First-principles data

Q: What does LDA give for TaW2MoP4 (Pmm2)?
A: The DOS within ~0.2 eV of E_F is 0.403 states/eV per atom.